{"formula": "In4BiNaS8", "sg": "R3m, no. 160", "xc": "r²SCAN+rVV10", "calculated minimum vertical gap between the valence and conduction bands [eV]": 1.04, "calculated band gap including spin-orbit coupling [eV]": 0.26}
{"formula": "CaPt4Au", "sg": "F-43m", "xc": "r2SCAN", "formation enthalpy [eV per atom]": -0.5}